Compound & Space group & Functional & Energy of formation [eV/atom] \\
\hline
Mg$_4$Ir$_2$GeSi & P$\bar{6}$m2, hexagonal & r²SCAN & -0.58 \\
rhombohedral Y$_2$Co$_{17}$ & - & r²SCAN & -0.07 \\
LaYCuZn & F$\bar{4}$3m, cubic & r²SCAN & -0.23 \\
V12NiPt3 & Pmmm & r²SCAN & -0.41 \\
Th$_2$Cd$_3$Pb$_3$ & Pmmm, orthorhombic & r²SCAN & -0.30 \\
RbPdU2S4 & Cmcm & r²SCAN & -1.61 \\
PaOSI & R3m, rhombohedral & r²SCAN+rVV10 & -2.33 \\
Ag$_3$AuIn$_8$ & Pm$\bar{3}$m, cubic & r²SCAN & -0.12 \\
NaV$_4$O$_{10}$ & P$\bar{1}$, triclinic & r²SCAN+U & -2.36 \\
CsTaSiSe$_5$ & P$\bar{1}$, triclinic & r²SCAN+rVV10 & -0.94 \\
Cu$_6$RhF$_{12}$ & R$\bar{3}$, rhombohedral & r²SCAN & -1.62 \\
C$_{15}$H$_{10}$O$_6$Zn & P2/c, monoclinic & r²SCAN+rVV10 & -0.42 \\
TaIrSi & Pnma, orthorhombic & r²SCAN & -0.88 \\
PuRe$_2$SiC & Cmcm, orthorhombic & r²SCAN & -0.42 \\
Sr$_2$YRhO$_6$ & Fm$\bar{3}$m, cubic & r²SCAN & -2.51 \\
Fr$_2$NaNiF$_6$ & I4/mmm, tetragonal & r²SCAN+U & -2.58 \\